Within r2SCAN+rVV10, CH₅NTeZn (Pbca) is found to have a shortest N–H distance of 1.02 Å, a shortest H–C distance of 1.09 Å, a shortest N–Zn distance of 2.09 Å and a shortest Zn–Te distance of 2.63 Å. Within r²SCAN, Co₆Mn₅Cr (Immm) is found to have a shortest Cr–Co distance of 2.44 Å and a shortest Mn–Co distance of 2.47 Å. Within r²SCAN, NiTi₆Te₂ (P6̄2m) is found to have a shortest Ti–Ni distance of 2.44 Å and a shortest Ti–Te distance of 2.80 Å. Within r²SCAN, Eu₂GeRuO₈ (P1) is found to have a shortest Ge–O distance of 1.75 Å, a shortest Ru–O distance of 1.76 Å and a shortest Eu–O distance of 2.33 Å. Zn₁₁Pr₃ (Immm) was studied in r²SCAN, where its nearest-neighbour Zn–Zn distance equals 2.50 Å and its shortest Pr–Zn distance equals 3.07 Å. Within r²SCAN, AgY₂ (P4/mmm) is found to have a shortest Y–Ag distance of 3.12 Å and a nearest-neighbour Y–Y distance of 3.60 Å. Within r²SCAN, AuMn₂N (P2₁/m) is found to have a shortest Mn–N distance of 2.02 Å and a shortest Mn–Au distance of 2.75 Å. Ga₂Mn₃Cl₈ (C2/m) was studied in r2SCAN+U+rVV10, where its shortest Mn–Cl distance equals 2.51 Å and its shortest Ga–Cl distance equals 2.79 Å. AgLa₃SiTe₇ (P6₃) was studied in r2SCAN+rVV10, where its shortest Si–Te distance equals 2.49 Å, its shortest Ag–Te distance equals 2.71 Å and its shortest La–Te distance equals 3.25 Å. Within r2SCAN+rVV10, Sr₈As₅Cl (I4̄) is found to have a shortest Sr–As distance of 3.05 Å and a shortest Sr–Cl distance of 3.18 Å. Ga₂Ag₃Mg₂ (Immm) was studied in r²SCAN, where its shortest Ag–Ga distance equals 2.60 Å and its shortest Mg–Ag distance equals 2.79 Å. Within r²SCAN, YZn (Cmcm) is found to have a nearest-neighbour Zn–Zn distance of 2.69 Å and a shortest Y–Zn distance of 3.04 Å.